Compound; Space group; Method; Result
MnO6Sr2Tc; R-3; r2SCAN meta-GGA; volume 11.6 Å³ per atom
AuS2Tl; Pmmm; HSEsol; density 7.76 g/cm³